Calculations on tetragonal Hf<sub>4</sub>VFe<sub>5</sub> (P4/mmm, tetragonal) with DFT-r2SCAN yield an absorption cross section per unit volume of a small sphere in water from 400 to 700 nm of 12 μm²/μm³ and an absorption cross section per unit volume of a small sphere in water from 700 to 1350 nm of 5.4 μm²/μm³. With r2SCAN+rVV10, we obtain for hexagonal In<sub>3</sub>Te (P6<sub>3</sub>/mmc, hexagonal) an absorption cross section per unit volume of a small sphere in water from 400 to 700 nm of 9.6 μm²/μm³ and an absorption cross section per unit volume of a small sphere in water from 700 to 1350 nm of 3.5 μm²/μm³.